hydroxylated α-cristobalite SiO<sub>2</sub>(101) (single silanols, 4.9 OH/nm²), Te atom (in C5H14OSbSiTe; bonded to Si and Sb) of the adsorbed product of the step O-Sb(OEt)2* + Te(SiMe3)2 → O-Sb(OEt)(Te(SiMe3))* + SiMe3(OEt) (earlier: Sb(OEt)3 binds at O-H and loses OEt as EtOH), coverage = 0.61/nm2 / HSE06 ΔSCF on r2SCAN+rVV10 geometries (remark: its lab check passed, but had no case like this; its calibration, in a metal, may not carry over; the product may have lower forms; less sure, as electrons probably drifted into a level that the hole pulls down) / core-level Te 3d5/2 binding energy (from the vacuum level of the adsorbate-free surface, calibrated to one measured line): 578.59 eV